Calculated properties

Compound & Space group & Case & Theory & Remark & ²⁷Al quadrupolar coupling constant [MHz] & Spin-up minus spin-down electron count in the atom's Voronoi cell [electrons] \\
\hline
α-Al2O3 & R-3c & vacancy of Al next to interstitial H, charge -1, spin 1/2, about C1 symmetry, nucleus: Al with 6 O at 1.82 to 1.98 Å, 1.93 Å from the atom with the most spin & r²SCAN on HSE06 geometries & - & 3.12 & -0.005 \\
AlN (aluminum nitride) & - & P_Al center, charge -3, spin 1/2, about C1 symmetry, nucleus: Al with 4 N at 1.82 to 1.89 Å, 3.13 Å from the atom with the most spin & DD-PBE0 on HSE06 geometries & this charge is never the stable one & -3.64 & 0.009 \\